Relaxed structures from a DFT study of these cases:
- an O vacancy with added H and F near the interface of amorphous Al2O3 on amorphous SiO2
- an O vacancy near the interface of amorphous Al2O3 on amorphous SiO2

They can include metastable forms and reference structures, such as a clean host or a free molecule. Learned potentials proposed many of the starting structures, and made any amorphous part.

A periodic cell (Al52FHO147Si35), relaxed in r2SCAN:
236
Lattice="11 0 0 0 11 0 0 0 24.3453" pbc="T T T"
Al 5.346 0.985 0.144
Al 2.401 8.379 0.054
Al 2.504 2.909 0.154
O 2.878 6.326 0.212
Si 7.131 7.407 0.245
O 1.06 1.935 0.367
Si 8.901 5.14 0.41
O 4.21 8.668 0.353
O 4.079 2.161 0.523
Al 5.999 4.812 0.588
O 2.416 10.264 0.596
Al 0.919 0.19 0.741
Al 10.523 2.793 0.826
O 9.424 1.532 1.13
O 7.65 4.333 1.136
O 6.074 6.536 1.182
Al 9.85 7.747 1.247
O 8.093 8.302 1.244
Al 3.862 9.959 1.629
O 5.132 0.176 1.749
O 9.537 6.021 1.652
O 1.877 7.979 1.708
O 2.635 3.711 1.778
Al 2.387 6.292 1.954
O 5.436 4.111 2.085
Al 4.167 2.955 2.194
O 10.924 3.528 2.379
Al 8.497 1.255 2.522
O 0.64 10.841 2.487
O 10.523 8.526 2.611
Al 7.397 9.086 2.822
O 7.486 10.829 2.772
Al 5.431 6.771 2.925
O 5.773 8.473 2.922
Al 1.267 9.165 2.893
Al 7.128 4.099 2.997
Al 10.322 5.125 2.993
O 1.174 5.528 2.962
O 7.083 2.26 3.097
Al 1.505 3.681 3.216
O 3.688 6.423 3.206
O 3.069 9.849 3.192
Al 5.921 0.853 3.266
O 4.42 1.99 3.639
O 8.77 4.322 3.692
Al 0.329 0.863 3.885
O 9.618 1.367 3.899
O 1.66 1.988 3.894
O 6.39 5.614 3.93
O 8.365 8.368 4.071
O 10.124 6.271 4.298
Al 10.188 7.998 4.337
O 2.764 4.067 4.44
O 0.991 8.521 4.535
Al 3.85 10.278 4.695
O 5.533 10.836 4.702
Al 3.025 5.75 4.822
Al 3.16 2.338 4.993
Al 9.4 2.48 5.265
O 10.876 3.417 5.32
Al 9.11 5.212 5.335
O 0.246 10.895 5.42
O 2.99 0.535 5.605
O 3.561 8.823 5.664
O 4.423 5.684 5.829
Al 6.225 5.946 5.771
Al 7.886 8.245 5.798
O 8.348 3.677 6.037
O 8 6.41 6.031
Al 1.87 8.305 6.013
O 7.979 10.098 6.006
O 6.093 7.747 6.112
Al 6.504 0.051 6.229
O 2.018 6.571 6.183
O 9.82 8.36 6.157
Al 9.656 10.547 6.357
Al 1.58 0.149 6.571
O 9.525 1.352 6.61
O 6.541 1.675 6.67
O 3.534 2.955 6.681
O 10.27 5.484 6.702
Al 4.762 8.555 6.912
Al 10.988 3.953 6.974
O 6.117 4.614 7.062
Al 7.129 3.181 7.172
Al 4.35 4.54 7.282
O 5.747 9.956 7.327
O 1.669 9.534 7.366
Al 9.783 6.924 7.551
O 1.25 1.467 7.675
O 1.55 4.231 7.657
Al 1.834 5.928 7.976
O 9.98 10.624 8.111
Al 2.513 2.811 8.234
Al 10.482 1.373 8.257
O 10.134 3.145 8.36
O 3.572 5.851 8.37
O 0.425 6.988 8.384
O 8.634 8.105 8.4
O 4.017 8.789 8.523
O 8.741 5.696 8.778
O 7.379 3.3 8.978
O 4.252 3.565 8.969
Al 2.451 9.429 9.009
Al 5.802 9.544 9.06
Al 9.113 9.601 9.215
Al 8.997 4.057 9.367
Al 7.717 6.968 9.39
O 6.179 7.836 9.629
O 7.461 10.217 9.574
O 5.146 0.076 9.721
Al 5.823 3.62 9.83
F 10.652 8.932 9.783
O 1.863 2.777 9.914
O 2.476 10.924 9.944
O 1.67 5.57 10.099
O 10.831 0.997 10.154
Al 3.706 5.347 10.154
Al 0.556 7.152 10.16
O 1.978 8.239 10.292
O 5.607 5.251 10.426
Al 6.694 0.61 10.556
Al 1.604 1.286 10.812
O 8.282 1.325 10.898
O 9.79 4.135 10.933
H 9.38 10.111 11.043
O 5.88 2.377 11.109
O 7.794 6.75 11.14
Al 4.05 10.844 11.096
Si 9.639 0.564 11.21
Al 1.41 4.058 11.204
O 4.015 6.851 11.167
Al 5.862 6.928 11.25
O 10.36 7.144 11.382
O 3.24 4.189 11.646
Si 2.956 7.99 11.628
O 3.719 9.337 11.868
O 5.815 10.924 11.98
O 3.095 1 12.056
O 0.915 2.387 12.181
O 7.567 3.949 12.207
Si 9.026 7.025 12.22
Si 9.138 4.272 12.42
Si 6.388 2.962 12.591
O 0.862 4.979 12.606
O 10.165 0.656 12.726
O 2.006 7.422 12.786
O 6.022 7.753 12.806
O 9.132 5.71 13.143
O 8.571 8.279 13.139
Si 3.642 4.048 13.242
Si 10.797 2.04 13.338
O 5.253 3.884 13.283
O 9.705 3.19 13.445
Si 6.074 0.261 13.54
O 6.828 1.713 13.533
Si 1.609 6.023 13.547
Si 3.222 1.123 13.694
Si 7.075 8.423 13.818
O 3.071 2.708 13.983
O 3.035 5.331 14.023
O 4.628 0.522 14.21
O 6.876 10.026 14.156
O 2.108 0.215 14.421
O 0.649 6.443 14.76
O 0.167 1.763 14.874
O 7.059 7.725 15.274
Si 1.069 0.636 15.595
O 0.236 10.387 16.141
Si 10.972 6.534 16.204
O 10.33 8.005 16.445
O 9.792 5.446 16.452
O 1.868 1.299 16.808
Si 6.867 7.84 16.869
O 5.396 7.277 17.244
O 1.136 6.283 17.286
O 7.08 9.418 17.32
Si 10.681 9.354 17.258
O 8.142 1.192 17.607
O 7.799 6.734 17.593
O 1.704 3.735 17.661
Si 8.846 5.525 17.775
O 3.194 8.301 17.911
O 8.2 4.019 17.976
O 9.44 9.99 18.049
Si 1.879 2.211 18.122
Si 7.955 10.593 18.084
Si 1.856 5.228 18.253
O 3.416 5.67 18.272
Si 4.211 7.094 18.293
O 0.716 9.005 18.433
Si 8.009 2.521 18.602
O 3.305 2.005 18.866
O 9.761 6.065 19.008
Si 2.208 8.988 18.984
O 0.75 1.693 19.19
O 6.524 2.292 19.247
O 2.658 10.497 19.231
O 7.287 10.77 19.563
O 1.117 5.21 19.707
O 4.707 7.252 19.846
Si 3.337 0.773 19.922
O 9.057 2.409 19.86
O 4.839 0.406 20.247
Si 6.341 0.954 20.169
Si 10.68 5.714 20.297
O 2.327 8.11 20.343
Si 0.794 1.372 20.798
O 9.722 4.679 21.081
Si 3.656 7.515 21.062
O 2.375 1.184 21.185
Si 9.59 3.107 21.239
O 10.939 0.093 21.266
O 0.012 6.793 21.418
O 0.095 2.597 21.579
O 6.644 1.336 21.678
O 3.364 6.192 21.928
O 4.305 8.626 22.04
O 9.935 8.944 22.13
O 8.596 2.792 22.469
Si 10.108 10.487 22.538
Si 0.029 7.849 22.627
O 8.665 0.176 22.751
Si 7.727 1.48 22.852
O 1.54 8.338 22.927
O 2.491 4.058 23.252
Si 3.427 5.357 23.309
Si 5.058 9.135 23.343
O 5.126 10.708 23.376
O 6.475 8.353 23.497
O 4.96 4.904 23.603
O 8.008 6.221 23.877
O 10.867 10.51 23.945
O 10.508 7.353 24.077
O 6.881 1.706 24.207
O 10.017 4.172 24.212

A periodic cell (Al52FHO147Si35, charge +2), relaxed in r2SCAN:
236
Lattice="11 0 0 0 11 0 0 0 24.3453" pbc="T T T"
Al 2.402 8.337 0.035
Al 5.346 0.989 0.139
Al 2.521 2.916 0.145
O 2.883 6.319 0.185
Si 7.139 7.401 0.235
O 1.085 1.942 0.382
Si 8.93 5.142 0.409
O 4.207 8.659 0.363
O 4.084 2.165 0.543
Al 6.036 4.799 0.577
O 2.386 10.242 0.59
Al 0.907 0.194 0.717
Al 10.552 2.808 0.81
O 9.454 1.551 1.117
O 7.688 4.333 1.165
O 6.087 6.528 1.176
Al 9.864 7.735 1.215
O 8.105 8.284 1.249
Al 3.842 9.983 1.587
O 5.132 0.173 1.75
O 9.559 6.011 1.672
O 1.863 7.941 1.696
O 2.653 3.757 1.777
Al 2.4 6.258 1.923
O 5.468 4.114 2.092
Al 4.183 2.973 2.19
O 10.954 3.558 2.373
Al 8.511 1.253 2.484
O 0.643 10.85 2.475
O 10.512 8.536 2.578
O 7.497 10.836 2.748
Al 7.418 9.095 2.794
Al 1.268 9.171 2.835
Al 5.459 6.755 2.897
Al 7.149 4.089 2.992
Al 10.349 5.132 3.016
O 5.827 8.441 2.982
O 7.111 2.257 3.117
O 1.222 5.547 3.059
Al 5.94 0.852 3.243
Al 1.529 3.681 3.219
O 3.717 6.413 3.162
O 3.076 9.848 3.168
O 4.436 1.994 3.637
O 8.801 4.252 3.765
Al 0.339 0.872 3.86
O 9.633 1.373 3.872
O 1.669 1.994 3.912
O 6.42 5.614 3.947
O 8.395 8.506 4.12
O 10.063 6.313 4.283
Al 10.184 8.039 4.301
O 2.801 4.057 4.448
O 0.958 8.57 4.5
Al 3.011 5.764 4.731
Al 3.868 10.293 4.656
O 5.563 10.838 4.693
Al 3.185 2.341 4.985
Al 9.365 2.579 5.15
O 10.882 3.465 5.296
Al 9.086 5.274 5.355
O 0.272 10.915 5.422
O 3.028 0.546 5.611
O 3.529 8.844 5.634
O 4.382 5.738 5.813
Al 6.195 5.981 5.761
Al 7.851 8.271 5.796
O 7.978 6.464 6.05
Al 1.844 8.362 5.957
O 8.377 3.734 6.11
O 1.978 6.619 6.102
Al 6.453 0.073 6.25
O 6.073 7.781 6.165
O 9.841 8.41 6.193
O 7.948 10.077 6.244
Al 9.687 10.528 6.295
O 9.477 1.353 6.505
Al 1.611 0.174 6.56
O 6.51 1.699 6.685
O 3.517 2.979 6.708
O 10.299 5.581 6.7
Al 10.987 4.029 6.918
Al 4.694 8.559 6.896
Al 7.092 3.212 7.147
O 6.08 4.644 7.055
Al 4.315 4.584 7.254
O 5.565 10.034 7.311
O 1.66 9.555 7.375
Al 9.831 7.012 7.581
O 1.229 1.496 7.662
O 1.522 4.279 7.684
Al 1.834 5.999 7.795
Al 10.426 1.453 8.045
O 10.054 10.659 8.106
Al 2.484 2.845 8.228
O 10.113 3.201 8.268
O 3.518 5.908 8.341
O 0.471 7.016 8.457
O 8.758 8.192 8.545
O 3.96 8.758 8.549
O 8.735 5.781 8.753
Al 8.778 9.856 8.933
O 7.362 3.325 8.97
O 4.212 3.651 9.007
Al 2.396 9.407 9.038
Al 5.627 9.599 9.031
Al 8.959 4.126 9.25
Al 7.74 7.052 9.428
O 7.252 10.476 9.392
O 6.217 7.962 9.666
O 4.941 0.024 9.847
Al 5.813 3.67 9.835
O 1.887 2.709 9.947
O 10.472 1.339 10.11
Al 3.707 5.351 10.119
O 2.334 10.833 10.096
O 1.73 5.459 10.215
Al 0.671 6.898 10.234
H 10.428 2.307 10.346
O 1.883 8.223 10.326
O 5.596 5.304 10.41
Al 6.497 0.653 10.61
F 9.601 10.019 10.629
O 9.784 3.968 10.816
Al 1.896 1.291 10.969
O 5.859 2.402 11.112
O 7.755 6.703 11.145
O 10.267 7.303 11.124
O 8.103 1.106 11.19
O 3.983 6.873 11.153
Si 9.536 0.534 11.274
Al 1.529 3.98 11.281
Al 5.844 6.968 11.259
Al 4.053 10.685 11.321
O 3.301 4.121 11.71
Si 2.859 7.926 11.673
Si 9.046 7.022 12.132
O 3.562 9.257 12.098
O 5.757 10.879 12.065
O 3.225 0.986 12.182
O 0.965 2.259 12.192
O 7.59 3.938 12.178
Si 9.179 4.191 12.335
Si 6.399 2.978 12.613
O 10.269 0.492 12.672
O 0.838 4.813 12.657
O 1.839 7.253 12.699
O 6.039 7.81 12.794
O 9.304 5.662 12.958
O 8.611 8.222 13.115
Si 10.828 1.911 13.345
O 9.701 3.032 13.302
O 5.306 3.931 13.322
Si 3.692 4.042 13.316
Si 6.115 0.246 13.616
O 6.807 1.724 13.55
Si 1.542 5.907 13.596
Si 7.123 8.411 13.825
Si 3.301 1.106 13.851
O 3.151 2.697 14.072
O 3.013 5.311 14.052
O 6.999 10.032 14.141
O 4.693 0.471 14.349
O 2.141 0.212 14.494
O 0.574 6.366 14.765
O 0.131 1.666 14.879
O 7.087 7.713 15.268
Si 1.066 0.588 15.667
Si 10.926 6.495 16.235
O 0.252 10.324 16.173
O 9.746 5.407 16.458
O 10.297 7.973 16.452
O 1.83 1.31 16.85
Si 6.862 7.83 16.873
O 5.373 7.295 17.199
O 1.123 6.261 17.271
Si 10.663 9.303 17.297
O 7.082 9.407 17.311
O 8.128 1.17 17.629
O 7.767 6.707 17.599
O 1.726 3.736 17.667
Si 8.804 5.489 17.793
O 3.189 8.33 17.917
O 8.154 3.991 17.989
O 9.431 9.97 18.069
Si 7.944 10.574 18.109
Si 1.87 2.224 18.172
Si 1.862 5.232 18.257
O 3.414 5.695 18.26
Si 4.209 7.118 18.278
O 0.694 8.934 18.463
Si 7.978 2.497 18.631
O 3.296 1.989 18.898
O 9.743 6.031 19.001
Si 2.191 8.977 19.006
O 0.731 1.733 19.234
O 6.493 2.254 19.267
O 2.585 10.502 19.258
O 7.267 10.739 19.582
O 1.119 5.214 19.704
O 4.733 7.268 19.823
O 9.03 2.402 19.884
Si 3.311 0.753 19.954
Si 6.31 0.917 20.189
O 4.81 0.353 20.262
Si 10.676 5.706 20.288
O 2.344 8.089 20.352
Si 0.774 1.357 20.833
Si 3.686 7.503 21.047
O 9.748 4.668 21.096
O 2.358 1.183 21.219
O 10.947 0.045 21.259
Si 9.564 3.103 21.261
O 10.995 6.819 21.377
O 0.04 2.54 21.648
O 6.603 1.309 21.702
O 3.406 6.172 21.907
O 4.31 8.608 22.049
O 9.888 8.931 22.167
O 8.53 2.838 22.474
Si 10.092 10.48 22.534
Si 0.007 7.838 22.612
O 8.672 0.214 22.737
Si 7.707 1.496 22.85
O 1.512 8.333 22.928
O 2.504 4.052 23.237
Si 3.449 5.343 23.286
Si 5.056 9.129 23.347
O 5.094 10.703 23.396
O 6.483 8.364 23.508
O 4.973 4.883 23.615
O 8.006 6.201 23.884
O 10.84 10.506 23.951
O 10.498 7.287 24.053
O 6.885 1.705 24.23
O 10.045 4.181 24.202

A periodic cell (Al52FHO147Si35, charge +2), relaxed in r2SCAN:
236
Lattice="11 0 0 0 11 0 0 0 24.3453" pbc="T T T"
Al 2.397 8.371 0.027
Al 5.363 0.994 0.132
Al 2.523 2.911 0.133
O 2.887 6.332 0.179
Si 7.139 7.407 0.236
O 1.076 1.951 0.377
Si 8.927 5.149 0.408
O 4.201 8.686 0.352
O 4.091 2.16 0.523
Al 6.031 4.806 0.578
O 2.376 10.268 0.593
Al 0.886 0.209 0.735
Al 10.546 2.811 0.835
O 9.474 1.538 1.173
O 7.684 4.341 1.154
O 6.088 6.535 1.178
Al 9.866 7.754 1.202
O 8.105 8.297 1.244
Al 3.837 10.004 1.584
O 5.143 0.179 1.742
O 9.569 6.032 1.654
O 1.865 7.964 1.685
O 2.661 3.735 1.764
Al 2.404 6.286 1.914
O 5.467 4.112 2.087
Al 4.192 2.959 2.178
O 10.947 3.556 2.397
Al 8.518 1.257 2.538
O 0.629 10.858 2.492
O 10.515 8.531 2.578
Al 7.425 9.091 2.805
Al 1.265 9.182 2.836
O 7.503 10.833 2.771
Al 5.459 6.762 2.903
Al 7.155 4.096 2.991
Al 10.345 5.15 3
O 1.228 5.545 3.018
O 5.829 8.447 2.985
O 7.108 2.262 3.117
Al 5.942 0.853 3.247
Al 1.543 3.68 3.192
O 3.715 6.424 3.16
O 3.077 9.857 3.165
O 4.435 1.989 3.633
O 8.787 4.343 3.721
Al 0.333 0.874 3.891
O 1.671 1.992 3.899
O 6.399 5.612 3.95
O 9.608 1.34 3.952
O 8.4 8.448 4.111
O 10.136 6.287 4.325
Al 10.197 8.014 4.3
O 2.795 4.056 4.439
O 0.964 8.572 4.493
Al 3.018 5.758 4.726
Al 3.876 10.284 4.656
O 5.567 10.831 4.691
Al 3.177 2.337 4.98
Al 9.394 2.407 5.345
Al 9.11 5.207 5.338
O 10.884 3.308 5.412
O 0.268 10.905 5.45
O 3.029 0.537 5.605
O 3.546 8.819 5.62
O 4.382 5.734 5.818
Al 6.205 5.951 5.758
Al 7.868 8.232 5.793
Al 1.857 8.342 5.939
O 8.37 3.657 6.09
O 8.011 6.416 6.058
O 1.968 6.598 6.085
Al 6.478 0.037 6.241
O 6.096 7.741 6.165
O 9.848 8.376 6.199
O 7.966 10.037 6.226
Al 9.718 10.429 6.383
Al 1.623 0.161 6.564
O 9.498 1.24 6.685
O 6.533 1.66 6.689
O 3.509 2.971 6.706
O 10.293 5.481 6.721
Al 4.711 8.524 6.882
Al 10.965 3.929 7.01
O 6.074 4.616 7.053
Al 7.087 3.183 7.159
Al 4.301 4.575 7.248
O 1.659 9.523 7.345
O 5.586 9.994 7.293
Al 9.78 6.921 7.566
O 1.265 1.44 7.72
O 1.514 4.241 7.714
Al 1.796 5.966 7.77
Al 10.495 1.343 8.228
O 10.072 10.521 8.207
Al 2.501 2.825 8.258
O 3.482 5.891 8.335
O 10.116 3.102 8.382
O 0.429 6.978 8.439
O 8.705 8.108 8.524
O 3.962 8.743 8.53
O 8.7 5.697 8.758
O 7.338 3.295 8.98
O 4.196 3.642 9.007
Al 2.388 9.373 8.996
Al 5.616 9.595 9.02
Al 8.762 9.745 9.001
Al 8.958 4.053 9.326
Al 7.683 6.967 9.403
O 7.246 10.419 9.413
O 6.187 7.934 9.646
O 4.953 0.091 9.755
Al 5.795 3.675 9.824
O 1.868 2.717 9.967
O 2.362 10.82 10.01
Al 3.673 5.347 10.115
O 10.794 1.012 10.209
O 1.695 5.462 10.225
Al 0.636 6.892 10.209
O 1.854 8.213 10.295
O 5.588 5.311 10.395
Al 6.51 0.685 10.543
Al 1.61 1.222 10.837
F 9.443 9.944 10.781
O 9.729 4.099 10.902
O 8.189 1.215 10.977
Si 9.582 0.556 11.138
O 5.866 2.425 11.113
O 7.743 6.728 11.142
O 3.962 6.87 11.135
O 10.265 7.339 11.139
Al 5.815 6.981 11.24
Al 3.953 10.768 11.171
Al 1.488 3.975 11.264
Si 2.855 7.949 11.631
O 3.275 4.144 11.697
O 3.583 9.293 11.973
O 5.723 10.921 11.98
O 3.05 0.978 12.096
Si 9.024 7.08 12.124
O 0.843 2.243 12.226
O 7.533 4.005 12.261
Si 9.116 4.295 12.387
Si 6.369 2.988 12.621
O 0.839 4.812 12.679
O 1.859 7.289 12.698
O 10.067 0.54 12.763
O 6.008 7.808 12.786
O 9.258 5.762 13.025
O 8.579 8.315 13.078
Si 3.639 4.039 13.3
Si 10.794 2.101 13.432
O 9.628 3.153 13.41
O 5.244 3.87 13.361
H 9.552 10.989 13.385
Si 6.038 0.263 13.536
O 6.818 1.701 13.503
Si 1.55 5.937 13.583
Si 3.19 1.113 13.74
Si 7.082 8.438 13.8
O 3.028 2.699 14.013
O 3.008 5.325 14.053
O 6.94 10.067 14.092
O 4.606 0.513 14.234
O 2.051 0.228 14.45
O 0.581 6.408 14.751
O 0.038 1.667 14.926
O 7.084 7.756 15.249
Si 1.042 0.599 15.672
Si 10.935 6.511 16.221
O 0.207 10.341 16.163
O 9.764 5.413 16.442
O 10.294 7.984 16.45
O 1.823 1.322 16.834
Si 6.868 7.847 16.859
O 5.384 7.309 17.193
O 1.134 6.277 17.256
Si 10.658 9.307 17.306
O 7.095 9.422 17.301
O 8.149 1.176 17.624
O 7.779 6.716 17.563
O 1.732 3.75 17.65
Si 8.817 5.501 17.774
O 3.207 8.348 17.911
O 8.17 4.001 17.971
O 9.434 9.968 18.092
Si 7.951 10.585 18.112
Si 1.875 2.24 18.161
Si 1.868 5.247 18.244
O 3.42 5.708 18.247
Si 4.22 7.129 18.273
O 0.713 8.951 18.447
Si 7.992 2.509 18.62
O 3.304 1.999 18.874
O 9.75 6.054 18.982
Si 2.208 8.991 19.002
O 0.738 1.747 19.222
O 6.503 2.267 19.246
O 2.592 10.518 19.257
O 7.268 10.753 19.579
O 1.119 5.227 19.687
O 4.74 7.273 19.818
Si 3.319 0.774 19.944
O 9.039 2.419 19.875
Si 6.316 0.938 20.18
O 4.817 0.376 20.25
Si 10.679 5.727 20.274
O 2.355 8.097 20.341
Si 0.785 1.387 20.827
Si 3.694 7.51 21.045
O 9.74 4.694 21.076
O 2.371 1.217 21.206
O 10.963 0.079 21.268
Si 9.571 3.128 21.251
O 0.003 6.838 21.361
O 0.055 2.582 21.627
O 6.612 1.34 21.688
O 3.408 6.18 21.902
O 4.318 8.62 22.039
O 9.903 8.956 22.139
O 8.543 2.856 22.464
Si 10.1 10.5 22.531
Si 0.016 7.861 22.596
O 8.679 0.235 22.724
Si 7.715 1.516 22.839
O 1.523 8.355 22.91
O 2.509 4.058 23.232
Si 3.451 5.352 23.285
Si 5.062 9.14 23.34
O 5.117 10.713 23.378
O 6.481 8.364 23.505
O 4.977 4.895 23.609
O 8.013 6.214 23.88
O 10.503 7.321 24.037
O 10.833 10.51 23.956
O 6.897 1.721 24.218
O 10.041 4.177 24.215

A periodic cell (Al52FHO147Si35), relaxed in r2SCAN:
236
Lattice="11 0 0 0 11 0 0 0 24.3453" pbc="T T T"
Al 2.395 8.391 0.036
Al 5.339 0.978 0.143
Al 2.499 2.907 0.141
O 2.868 6.332 0.189
Si 7.122 7.396 0.233
O 1.052 1.938 0.359
Si 8.89 5.131 0.399
O 4.204 8.669 0.352
O 4.066 2.147 0.513
Al 5.988 4.796 0.576
O 2.416 10.273 0.585
Al 0.916 0.194 0.731
Al 10.515 2.787 0.827
O 9.415 1.532 1.141
O 7.64 4.326 1.124
O 6.065 6.525 1.167
Al 9.84 7.741 1.228
O 8.083 8.296 1.232
O 9.53 6.017 1.637
Al 3.854 9.961 1.629
O 5.13 0.174 1.749
O 1.872 7.989 1.69
O 2.634 3.702 1.766
Al 2.375 6.3 1.929
O 5.426 4.093 2.07
Al 4.16 2.935 2.188
O 10.914 3.516 2.384
Al 8.495 1.259 2.538
O 0.629 10.844 2.47
O 10.513 8.515 2.592
Al 7.395 9.084 2.81
O 7.487 10.826 2.776
O 1.168 5.523 2.931
Al 5.422 6.767 2.905
O 5.776 8.464 2.915
Al 1.257 9.172 2.875
Al 7.116 4.096 2.993
Al 10.303 5.114 2.979
O 7.075 2.257 3.097
Al 1.507 3.68 3.196
O 3.678 6.422 3.18
O 3.062 9.86 3.191
Al 5.919 0.85 3.269
O 4.41 1.981 3.644
O 8.746 4.348 3.679
Al 0.329 0.866 3.872
O 9.609 1.353 3.921
O 1.656 1.992 3.885
O 6.353 5.604 3.917
O 8.369 8.377 4.066
O 10.145 6.24 4.303
Al 10.192 7.962 4.313
O 2.75 4.064 4.441
O 0.983 8.509 4.504
Al 3.85 10.286 4.701
O 5.544 10.82 4.696
Al 3.029 5.748 4.788
Al 3.145 2.331 5.005
Al 9.125 5.172 5.343
Al 9.396 2.388 5.351
O 10.844 3.371 5.358
O 0.273 10.872 5.38
O 2.977 0.531 5.616
O 3.576 8.793 5.622
O 4.399 5.694 5.832
Al 6.209 5.923 5.758
Al 7.875 8.193 5.779
O 8.351 3.633 6.05
O 7.985 6.371 5.987
Al 1.884 8.325 5.965
O 1.994 6.583 6.127
O 6.095 7.723 6.147
O 9.828 8.315 6.135
O 7.976 10.019 6.122
Al 6.501 0.017 6.24
Al 9.728 10.407 6.318
Al 1.554 0.154 6.597
O 9.477 1.205 6.642
O 6.536 1.65 6.648
O 3.513 2.952 6.704
O 10.288 5.497 6.721
Al 4.736 8.518 6.91
Al 10.99 3.943 6.989
O 6.094 4.583 7.025
Al 7.103 3.155 7.168
Al 4.332 4.535 7.291
O 1.722 9.511 7.338
O 5.63 9.976 7.304
Al 9.818 6.944 7.599
O 1.211 1.48 7.679
O 1.544 4.243 7.681
Al 1.841 5.953 7.848
O 10.279 10.37 8.002
Al 10.353 1.295 8.289
Al 2.465 2.786 8.25
O 10.11 3.148 8.312
O 3.54 5.878 8.351
O 0.459 6.982 8.452
O 8.75 8.191 8.494
O 3.987 8.746 8.54
O 8.724 5.759 8.752
O 7.354 3.318 8.978
O 4.257 3.626 8.996
Al 2.418 9.393 9.017
Al 5.666 9.585 9.048
Al 8.903 9.88 8.992
Al 8.976 4.088 9.291
Al 7.758 7.069 9.415
O 7.274 10.332 9.473
O 6.187 7.888 9.627
O 5.022 0.085 9.788
Al 5.825 3.642 9.867
O 1.961 2.726 9.971
O 2.447 10.844 10.007
Al 3.706 5.317 10.14
O 10.992 1.041 10.238
O 1.727 5.452 10.177
Al 0.662 6.888 10.231
O 1.881 8.212 10.307
O 5.596 5.271 10.448
Si 9.405 0.775 10.46
Al 6.579 0.611 10.642
F 9.57 9.969 10.669
Al 1.637 1.236 10.882
O 9.712 4.114 10.876
O 7.771 6.75 11.14
O 3.98 6.858 11.139
O 5.866 2.408 11.159
Al 5.843 6.948 11.23
O 10.295 7.311 11.166
Al 3.979 10.785 11.173
Al 1.497 3.953 11.281
O 8.136 1.114 11.367
Si 2.895 7.959 11.633
O 3.281 4.156 11.723
O 3.637 9.291 11.956
O 5.695 10.917 12.047
O 3.068 0.957 12.139
Si 9.044 7.069 12.141
O 0.941 2.367 12.246
O 7.544 3.983 12.289
Si 9.131 4.266 12.383
O 0.833 4.94 12.596
Si 6.373 2.979 12.657
O 10.296 0.549 12.776
O 1.932 7.345 12.755
O 6.021 7.781 12.787
O 9.25 5.741 13.029
O 8.59 8.28 13.121
H 9.624 0.057 13.261
Si 3.659 4.033 13.319
Si 10.791 2.01 13.354
O 9.684 3.153 13.387
O 5.267 3.93 13.366
Si 6.023 0.251 13.594
O 6.718 1.728 13.63
Si 1.566 5.968 13.566
Si 3.206 1.087 13.775
Si 7.088 8.43 13.795
O 3.117 2.678 14.056
O 2.983 5.297 14.082
O 6.918 10.039 14.14
O 4.584 0.431 14.31
O 2.054 0.225 14.494
O 0.598 6.424 14.756
O 0.128 1.823 14.924
O 7.067 7.733 15.256
Si 1.005 0.674 15.644
Si 10.934 6.543 16.204
O 0.133 10.432 16.156
O 10.3 8.02 16.438
O 9.758 5.452 16.454
Si 6.852 7.85 16.849
O 1.805 1.299 16.873
O 5.373 7.307 17.215
O 1.107 6.307 17.279
O 7.066 9.428 17.303
Si 10.643 9.362 17.27
O 8.138 1.187 17.628
O 7.764 6.736 17.589
O 1.709 3.764 17.657
Si 8.813 5.529 17.778
O 3.201 8.369 17.919
O 8.175 4.019 17.984
O 9.408 9.964 18.099
Si 7.932 10.589 18.099
Si 1.856 2.249 18.157
Si 1.841 5.261 18.245
O 3.394 5.723 18.259
Si 4.2 7.14 18.281
O 0.709 9.014 18.413
Si 7.99 2.522 18.616
O 3.284 2.028 18.89
O 9.732 6.075 19.004
Si 2.19 9.017 18.993
O 0.727 1.777 19.242
O 6.501 2.287 19.249
O 2.591 10.532 19.288
O 7.244 10.761 19.567
O 1.1 5.233 19.697
O 4.706 7.278 19.834
O 9.03 2.422 19.88
Si 3.305 0.802 19.954
Si 6.31 0.952 20.174
O 4.805 0.41 20.257
Si 10.663 5.734 20.287
O 2.317 8.109 20.332
Si 0.776 1.407 20.838
O 9.721 4.696 21.082
Si 3.649 7.52 21.051
O 2.361 1.241 21.222
O 10.959 0.091 21.266
Si 9.553 3.131 21.258
O 10.991 6.828 21.392
O 0.034 2.588 21.647
O 6.617 1.332 21.682
O 3.361 6.188 21.907
O 4.285 8.626 22.043
O 9.908 8.965 22.133
O 8.519 2.857 22.465
Si 10.105 10.508 22.534
Si 0.011 7.869 22.614
O 8.682 0.239 22.733
Si 7.703 1.511 22.848
O 1.523 8.356 22.914
O 2.483 4.058 23.239
Si 3.419 5.357 23.292
Si 5.052 9.13 23.34
O 5.13 10.701 23.373
O 6.465 8.34 23.483
O 4.951 4.901 23.59
O 8.003 6.214 23.864
O 10.856 10.514 23.945
O 10.498 7.352 24.057
O 6.866 1.714 24.21
O 10.013 4.164 24.209
